Simulation summary

Within r2SCAN meta-GGA, orthorhombic ErYAl2O6 (Pmc21) is found to have a total (electronic + ionic) dielectric constant of 16.2. Within r2SCAN+rVV10 with HSE06 band edges, the AlInP2 (100) (P-4m2) [zincblende (110)]/LaOF (100) (P4/nmm) heterojunction is found to have a VBO (AlInP2 relative to LaOF) of 2.63 eV and a CBO (AlInP2 relative to LaOF) of -1.57 eV. InAs (111)A (F-43m) on top of Sb2Te3 (0001) (R-3m) was studied in r2SCAN+rVV10, where its ideal work of separation (W_sep) equals 0.403 J/m², its shortest film–substrate distance equals 3.18 Å and its interfacial dipole equals 0.111 eV. Within r2SCAN+rVV10, P-6m2 LiPd(10-11) on Pm-3m LaAlO3(110) (remark: this method failed a lab check: work of separation) is found to have an ideal work of separation (W_sep) of 1.21 J/m². Within r2SCAN+rVV10 with HSE06 band edges, V (100) (Im-3m)/AgScO2 (01-12) (R-3m) (remark: this method failed a lab check: a barrier's change between two metals on one substrate) is found to have an n-type barrier height of 1.00 eV and a p-type barrier height of 2.52 eV. the LiCoO2 (10-14) (R-3m)/AlInP2 (100) (P-4m2) [zincblende (110)] heterojunction, fit 3 was studied in r2SCAN+rVV10 with HSE06 band edges, where its VBO (LiCoO2 relative to AlInP2) equals -1.15 eV and its CBO (LiCoO2 relative to AlInP2) equals 0.917 eV. a Pd2Si contact to GaP (100) was studied in r2SCAN with HSE06 band edges (remark: this method failed a lab check: a barrier's change between two contacts on one III–V crystal; this method failed a lab check: a barrier's change between two nitrides or other such compounds on Si or Ge), where its n-type barrier height equals 1.32 eV and its p-type barrier height equals 0.911 eV. the AgAlS2 (101) (I-42d)/CdSnP2 (100) (I-42d) heterojunction was studied in r2SCAN+rVV10 with HSE06 band edges, where its VBO (AgAlS2 relative to CdSnP2) equals -0.884 eV and its CBO (AgAlS2 relative to CdSnP2) equals 1.11 eV. Within r2SCAN with HSE06 band edges, a Fe3Os/a-Al2O3 stack (remark: a learned potential made the glass; doubtful) is found to have a p-type barrier height of 3.85 eV. Within HSE06 + SOC, the In0.25Ga0.75As–Al0.375Ga0.625As0.75P0.25 heterointerface, (001) orientation, at the in-plane lattice constant of GaAs is found to have a CBO (Al0.375Ga0.625As0.75P0.25 relative to In0.25Ga0.75As) of 0.539 eV, a VBO (In0.25Ga0.75As relative to Al0.375Ga0.625As0.75P0.25) of 0.390 eV, a theoretical band gap E_g of In0.25Ga0.75As of 0.950 eV and a theoretical band gap E_g of Al0.375Ga0.625As0.75P0.25 of 1.88 eV. Fm-3m Au(100) on F-43m Li2AgSb(100) was studied in r2SCAN+rVV10, where its shortest film–substrate distance equals 2.58 Å and its interfacial dipole equals 1.91 eV. Within HSE06 with spin-orbit coupling where it matters, over all directions, monoclinic GaGeO3 (P21/c) (carriers: electrons) is found to have an average electron effective mass of 1.73 m_e. Fd-3m Si(110) on R-3m SrCN2(01-12), fit 2 was studied in r2SCAN+rVV10, where its ideal work of separation (W_sep) equals 0.913 J/m², its shortest film–substrate distance equals 1.83 Å and its interfacial dipole equals 3.59 eV. orthorhombic Sc2CrC3 (Pbam) was studied in r2SCAN meta-GGA, where its crystallographic density D_x equals 4.42 g cm⁻³, its formation energy ΔE_cp relative to the most competing phases equals 14 meV/atom, its atomization energy per atom equals 6.21 eV/atom and its density of states at the Fermi energy equals 0.34 per eV per atom. TiN (100) (Fm-3m)/BaHBr (001) (P4/nmm) was studied in r2SCAN+rVV10 with HSE06 band edges (remark: this method failed a lab check: a barrier's change between two metals on one substrate), where its n-type barrier height equals 0.661 eV and its p-type barrier height equals 3.42 eV. Within HSE06 + SOC, AlSb/AlAs0.4375Sb0.5625 on InP0.75Sb0.25(001) is found to have a CBO (AlAs0.4375Sb0.5625 relative to AlSb) of -0.225 eV, a VBO (AlSb relative to AlAs0.4375Sb0.5625) of 0.262 eV, a theoretical band gap E_g of AlSb of 1.35 eV and a theoretical band gap E_g of AlAs0.4375Sb0.5625 of 1.39 eV.